Computed values

formula	symmetry	theory	effective plasma frequency ωp from the DMFT optical spectral weight below 0.5 eV [eV]
hexagonal B1 Fe1 Ta1	P-62m, no. 189	r²SCAN+DMFT at 600 K with a fixed double counting, paramagnetic, from the conductivity under 0.5 eV	3.46
Er2Mn2Si2C	C2/m	r²SCAN+DMFT at 600 K with a fixed double counting, paramagnetic, from the conductivity under 0.5 eV	3.12